compound  system  functional  remark  result
complex of an O vacancy with extra H and F near the SiO2/InGaZnO4 interface (both amorphous, model 2)  in the amorphous SiO2, 1.7 Å away from interface 1  HISS  one site in one model; includes a wider rearrangement of the stack; the defect moves or rebonds away from this site; not checked against measurements  ΔE_pass vs. gas-phase H2 and F2 molecules, negative if exothermic, EF at the mid-gap of a-InGaZnO4 -5.15 eV; passivation reaction energy (negative if exothermic) from HF (Fermi level at mid-gap of amorphous InGaZnO4) -2.11 eV
hcp Ru(0001) / L12 Al3Li(111) junction  stacking listed from the bottom, 4:1 coincidence supercell, up to 2.3% strain, close-packed rows aligned  r2SCAN  an idealized interface  interface interlayer spacing, Ru below, Al3Li above 2.05 Å; nearest-neighbour Ru–Li distance from the lower Ru to the upper Al3Li 2.68 Å; nearest-neighbour Ru–Al distance from the lower Ru to the upper Al3Li 2.55 Å